First-principles data

Ni$_4$InGaZn$_2$ (Pmmm, #47); PBE; N(E) within ~0.2 eV of E$_F$ 0.545 states/eV per atom
Pd$_6$Ge$_2$Si (P$\bar{6}$2m, #189); PBEsol; N(E) within ~0.2 eV of E$_F$ 0.257 states/eV per atom
Si$_2$GeSn (R3m, #160), -0.5% strain applied along the [11$\bar{2}$0] axis; PBEsol; N(E) within ~0.2 eV of E$_F$ 0.065 states/eV per atom; strain energy per atom 0.209 meV per atom; σ (uniaxial, tension positive) -0.492 GPa
CsCl-type InRh (Pm$\bar{3}$m, #221); PBE; N(E) within ~0.2 eV of E$_F$ 0.561 states/eV per atom; Fermi velocity averaged over the Fermi surface 4.074 10⁵ m/s
Pb$_2$BiAsO$_6$ (P4/mmm, #123); PBEsol; N(E) within ~0.2 eV of E$_F$ 0.167 states/eV per atom
rutile TaO2 (P42/mnm); PBEsol; N(E) within ~0.2 eV of E$_F$ 0.395 states/eV per atom
Pt$_4$SiGe$_3$ (Pm, #6), (010) biaxial strain, ε = -1%; PBEsol; N(E) within ~0.2 eV of E$_F$ 0.243 states/eV per atom; strain energy per atom 2.120 meV per atom; average in-plane stress (tensile positive) -2.067 GPa
Zr$_2$TaMoC$_4$ (C2/m, #12), (100) biaxial strain, ε = +1.5%; r2SCAN; N(E) within ~0.2 eV of E$_F$ 0.360 states/eV per atom; strain energy per atom 9.228 meV per atom; average in-plane stress (tensile positive) 8.180 GPa
Co$_2$Ni$_2$Ag (R$\bar{3}$m, #166); PBE; N(E) within ~0.2 eV of E$_F$ 1.226 states/eV per atom; spin polarisation in the vicinity of the Fermi level -74.61 %; maximum spin magnetic moment on a single atom 1.695 μ_B
Cu$_2$NiSn (Cmcm, #63), (001) biaxial strain, ε = +1%; PBE; N(E) within ~0.2 eV of E$_F$ 0.477 states/eV per atom; strain energy per atom 1.401 meV per atom; average in-plane stress (tensile positive) 1.736 GPa
ZrTiSi$_2$ (Pmc2$_1$, #26); WC; N(E) within ~0.2 eV of E$_F$ 0.293 states/eV per atom
WReTe$_4$, atomically thin sheet; PBE; N(E) within ~0.2 eV of E$_F$ 0.336 states/eV per atom